DFT results

Compound & Symmetry & Case & Method & Remark & Result \\
\hline
Fe$_2$Ni$_3$ & - & (001) film, thickness ≈ 13 Å, indexed as {110} in the underlying cubic cell & DFT-PBE & - & lattice constant a 2.519 Å; lattice constant b 3.531 Å; mean distance to the nearest neighbour 2.462 Å; height between the outermost atoms 11.22 Å \\
HfSeTe & - & sheet & DFT-PBEsol & - & lattice constant a 3.795 Å; height between the outermost atoms 3.335 Å \\
Pb3SnO4 & Pm & - & PBE+D3(BJ) & - & lattice constant a 5.577 Å; lattice constant b 4.655 Å; lattice constant c 5.834 Å; density 8.862 g/cm³; mean distance to the nearest neighbour 2.210 Å; β of the conventional cell 95.68 ° \\
VMoB$_4$ & Pmmm, No. 47 & - & DFT-PBEsol & - & lattice constant a 3.024 Å; lattice constant b 3.094 Å; lattice constant c 5.239 Å \\
WTiSe$_2$Te$_2$ & P$\bar{6}$m2, No. 187 & - & rev-vdW-DF2 & - & lattice constant a 3.513 Å; lattice constant c 13.16 Å \\
TaNbSSe3 & P3m1 & Cl substituting for Se (site 2 of 6), 1 in 18 & PBE+D3(BJ) & - & lattice constant a 3.384 Å; lattice constant c 24.51 Å; mean distance from the doped site to its 3 nearest neighbours 2.540 Å; change in volume per atom -0.044 % \\
monoclinic indium digermanate & - & Pb substitutional on In, 1-in-6 replacement & DFT-PBE & - & lattice constant a 6.856 Å; lattice constant b 9.012 Å; lattice constant c 4.997 Å; mean distance from the doped site to its 6 nearest neighbours 2.404 Å; change in volume per atom 1.663 % \\
ordered W$_{0.5}$Mo$_{0.5}$Ge$_{0.5}$Si$_{1.5}$ & Amm2, No. 38 & - & DFT-PBEsol & - & lattice constant a 4.560 Å; lattice constant b 4.567 Å; lattice constant c 7.920 Å; density 8.791 g/cm³; mean distance to the nearest neighbour 2.606 Å; shortest distance between two atoms 2.588 Å \\
211 MAX phase Ti$_2$AlC & - & Si substitutional on Al, 1-in-8 replacement & DFT-PBE & - & lattice constant a 3.065 Å; lattice constant c 13.62 Å; mean distance from the doped site to its 12 nearest neighbours 2.947 Å; change in volume per atom -1.016 % \\
C (carbon) & - & B substitutional in a sheet, 1-in-32 replacement & DFT-PBEsol & - & lattice constant a 2.474 Å; height between the outermost atoms 0.000 Å; mean distance from the doped site to its 3 nearest neighbours 1.492 Å; change in area per atom 1.030 % \\
Fe$_2$Ni & I4/mmm, No. 139 & Cr substitutional on Fe, doped at 1 in 18, biaxially strained by -2% in the (001) plane & DFT-PBE & doubtful & lattice constant a 2.439 Å; lattice constant c 11.28 Å; mean distance from the doped site to its 12 nearest neighbours 2.519 Å; change in volume per atom -0.115 % \\
MnFePdNi & P4mm, No. 99 & - & DFT-PBEsol & - & lattice constant a 2.673 Å; lattice constant c 7.026 Å; density 9.124 g/cm³; mean distance to the nearest neighbour 2.529 Å; shortest distance between two atoms 2.480 Å \\
Sc4GeTe7 & P-3m1 & As substituting for Te (site 4 of 4), 1 in 21 & r²SCAN+rVV10 & - & lattice constant a 4.132 Å; lattice constant c 23.52 Å; mean distance from the doped site to its 6 nearest neighbours 2.845 Å; change in volume per atom -2.081 % \\
ordered CsCl$_{0.5}$I$_{0.5}$ & R$\bar{3}$m, No. 166 & - & DFT (LDA) & - & lattice constant a 4.977 Å; lattice constant c 24.71 Å \\
GaAl$_2$N$_3$ & Cm, No. 8 & Ge substitutional on Al (site 2 of 4), 1-in-8 replacement & DFT-PBE & - & lattice constant a 16.47 Å; lattice constant b 3.182 Å; lattice constant c 5.162 Å; mean distance from the doped site to its 4 nearest neighbours 1.986 Å; change in volume per atom 2.425 % \\
Nb2C & - & (10-10) film, about 8 Å thick & DFT-PBE & - & lattice constant a 3.132 Å; lattice constant b 4.980 Å; mean distance to the nearest neighbour 2.150 Å; height between the outermost atoms 6.739 Å \\